First-principles data

amorphous In-Ga-Zn-O (In:Ga:Zn = 1:4:1), O atom (bonded to 3 Ga at 1.86 to 1.91 Å), undefected host, quenched structure no. 3 by r²SCAN with semicore states (remark: such values missed their lab check; a learned potential made the glass) => quadrupole coupling C_Q of ¹⁷O 5.36 MHz
amorphous Ga-Zn oxide (Ga:Zn = 2:1), O atom (bonded to 2 Ga and 1 Zn; 3.17 Å from the defect) at interstitial H (charge -1; as H on metal; nearest metals Ga at 1.6 Å, Zn at 1.9 Å, Ga at 3.0 Å, Ga at 3.3 Å and Ga at 3.6 Å) by HSE06 on r²SCAN geometries (remark: such values missed their lab check; a learned potential made the glass; usually not the lowest form at this charge; includes a lasting rearrangement of the glass) => quadrupole coupling C_Q of ¹⁷O 4.77 MHz
amorphous In-Ga-Zn-O (In:Ga:Zn = 1:3:2), O atom (bonded to 1 In and 2 Zn; 2.51 Å from the defect) at an O vacancy holding one H (charge -1; as H on metal; the missing O was bonded to 2 In, 1 Ga and 1 Zn; nearest metals Ga at 2.1 Å, In at 2.2 Å, Zn at 2.2 Å, In at 2.4 Å and Zn at 3.2 Å) by HSE06 on r²SCAN geometries (remark: such values missed their lab check; a learned potential made the glass; it may ionize in a larger cell; metals trap two of the electrons, and in HSE06 such forms are almost never as stable as charge +1) => quadrupole coupling C_Q of ¹⁷O 4.36 MHz
amorphous Ga-Zn oxide (Ga:Zn = 1:2), O atom (bonded to 1 Ga and 3 Zn; 3.50 Å from the defect) at an O vacancy (charge 0; the missing O was bonded to 4 Zn; nearest metals Zn at 1.4 Å, Zn at 1.4 Å, Zn at 1.7 Å, Zn at 3.1 Å and Zn at 3.4 Å) by LAK on r²SCAN geometries (remark: such values missed their lab check; a learned potential made the glass) => quadrupole coupling C_Q of ¹⁷O -3.14 MHz
a-InZnO (In:Zn = 1:3), O atom (bonded to 2 In and 2 Zn at 1.96 to 2.16 Å), undefected host, quenched structure no. 7 by r²SCAN with semicore states (remark: such values missed their lab check; a learned potential made the glass) => quadrupole coupling C_Q of ¹⁷O 1.77 MHz
amorphous In-Ga-Zn oxide (In:Ga:Zn = 1:2:1), O atom (bonded to 3 Ga; 3.58 Å from the defect) at an O vacancy (charge 0; the missing O was bonded to 1 In and 2 Zn; nearest metals Zn at 1.6 Å, In at 1.6 Å, Zn at 1.9 Å, Ga at 3.4 Å and Ga at 3.6 Å) by DFT (r2SCAN) (remark: such values missed their lab check; a learned potential made the glass) => quadrupole coupling C_Q of ¹⁷O 4.33 MHz, field-gradient asymmetry η 0.43
amorphous In-Ga-Zn-O (In:Ga:Zn = 5:1:6), O atom (bonded to 1 In, 1 Ga and 1 Zn; 2.82 Å from the defect) at an O vacancy holding one H (charge +1; as H on metal; the missing O was bonded to 4 Zn; nearest metals Zn at 1.9 Å, Zn at 1.9 Å, Zn at 1.9 Å, Zn at 2.2 Å and Ga at 3.4 Å) by HSE06 on r²SCAN geometries (remark: such values missed their lab check; a learned potential made the glass) => quadrupole coupling C_Q of ¹⁷O 4.97 MHz
a-InZnO (In:Zn = 1:5), O atom (bonded to 3 In and 1 Zn; 3.11 Å from the defect) at an O vacancy (charge +2; the missing O was bonded to 2 In and 2 Zn; nearest metals In at 2.4 Å, In at 2.5 Å, Zn at 2.6 Å, Zn at 2.6 Å and Zn at 3.4 Å) by DFT (r2SCAN) (remark: such values missed their lab check; a learned potential made the glass; the sign means little, as η is near 1) => quadrupole coupling C_Q of ¹⁷O 2.38 MHz, field-gradient asymmetry η 0.98